First-principles data

LaCu7O12 (space group Im-3), Pt substituting for Cu (6-fold site), 1 in 14 by r2SCAN → lattice parameter along the a axis 7.333 Å, ⟨dNN⟩ (dopant site, 6-fold coordination) 1.990 Å, change in cell volume per atom 1.799 %
GaInP₂ (space group R3m), neutral P on the In site (PIn) (site 1 of 4), pure-element reservoirs, 48-atom supercell by PBEsol → formation energy 1.95 eV
BH₃Na (space group P-1), substitutional Li impurity at the Na site (LiNa), 1-in-12 replacement by SevenNet-0+D3(BJ) (machine-learned potential) → substitution energy 0.02 eV
Y3Si2 (space group P4/mbm), Al substituting for Si, 6.25% Al by r2SCAN → mean density of states in a window of roughly ±0.4 eV centred on EF 0.767 states/eV per atom
(11-20)-oriented BeCd₂S₄Zn surface (space group R3m), 9.6 Å thick film by HSE06 → ionization energy 6.57 eV
Nb₃SeTe₇W (space group Cm), substitutional Sb impurity at the Nb site (SbNb) (site 2 of 3), 1-in-9 replacement by rVV10 → substitution energy 2.70 eV
Cu₇PdPt₄ (space group P-3m1) by r²SCAN+SOC → mean density of states in a window of roughly ±0.4 eV centred on EF 0.399 states/eV per atom
HfSe₄Te (space group C2/m), neutral vacant Se site (VSe) (next to 2 Hf and 1 Te), 36-atom supercell by r²SCAN+D3(BJ) → computed largest Eg near the Fermi energy 0.876 eV, computed HOMO-LUMO energy gap ΔEHL 0.876 eV